DFT results

Calculations on Ir on Mg's site in MgAl2O4 spinel (space group Fd-3m) with DFT-r2SCAN (remark: the spin is unsure) yield a number of unpaired electrons in the +3 charge state of 0.0, a number of unpaired electrons in the +2 charge state of 1, a number of unpaired electrons in the +1 charge state of 2, a number of unpaired electrons in the 0 charge state of 3, a number of unpaired electrons in the -2 charge state of 1 and a number of unpaired electrons in the -3 charge state of 0.0.

With DFT-r2SCAN, we obtain for an interstitial chromium atom (Cr_{i}) in Si2CN4 (space group Aea2) (remark: a lower state may be missing) a number of unpaired electrons in the +3 charge state of 3, a number of unpaired electrons in the +2 charge state of 4, a number of unpaired electrons in the 0 charge state of 2, a number of unpaired electrons in the -1 charge state of 1, a number of unpaired electrons in the -2 charge state of 2 and a number of unpaired electrons in the -3 charge state of 3.

Calculations on a germanium-on-phosphorus substitution (Ge_{P}) in GaAl3P4 (space group P-43m) (alloy with an ordered atomic arrangement) with DFT-r2SCAN (remark: the spin is unsure) yield a number of unpaired electrons in the +1 charge state of 2, a number of unpaired electrons in the 0 charge state of 1, a number of unpaired electrons in the -1 charge state of 0.0 and a m_loc(Ge), q = +1, PAW-sphere projection of 0.43 μB.

With DFT-r2SCAN, we obtain for Li on In's site in InAl3As4 (space group P-43m) (an ordered alloy) a number of unpaired electrons in the -1 charge state of 1, a number of unpaired electrons in the -2 charge state of 0.0 and a m_loc(Li), q = -1, PAW-sphere projection of 0.02 μB.

With r2SCAN+rVV10, we obtain for a bismuth-on-sulfur substitution (Bi_{S}) in wurtzite CdS (space group P63mc) (remark: the spin is unsure) a number of unpaired electrons in the +3 charge state of 0.0, a number of unpaired electrons in the +1 charge state of 2, a number of unpaired electrons in the 0 charge state of 1, a number of unpaired electrons in the -1 charge state of 0.0, a m_loc(Bi), q = +1, PAW-sphere projection of 0.88 μB and a m_loc(Bi), q = 0, PAW-sphere projection of 0.42 μB.

With DFT-r2SCAN, we obtain for a gold-on-hafnium substitution (Au_{Hf}) in hafnon (HfSiO4) (remark: the spin is unsure) a number of unpaired electrons in the +3 charge state of 0.0, a number of unpaired electrons in the +1 charge state of 0.0, a number of unpaired electrons in the 0 charge state of 1, a number of unpaired electrons in the -1 charge state of 0.0, a number of unpaired electrons in the -2 charge state of 1 and a number of unpaired electrons in the -3 charge state of 0.0.

With DFT-r2SCAN, we obtain for a germanium-on-aluminum substitution (Ge_{Al}) in Al8SbAs7 (space group F-43m) (ordered alloy, 16e Wyckoff site, mixed As3Sb1 coordination shell, average bond length 2.49 Å) a number of unpaired electrons in the +1 charge state of 0.0 and a number of unpaired electrons in the 0 charge state of 1.

Calculations on a gold-on-molybdenum substitution (Au_{Mo}) in molybdite (MoO3) with r2SCAN+rVV10 (remark: the spin is unsure) yield a number of unpaired electrons in the +1 charge state of 2, a number of unpaired electrons in the 0 charge state of 1, a number of unpaired electrons in the -1 charge state of 0.0, a number of unpaired electrons in the -3 charge state of 0.0, a number of unpaired electrons in the -4 charge state of 1 and a number of unpaired electrons in the -5 charge state of 0.0.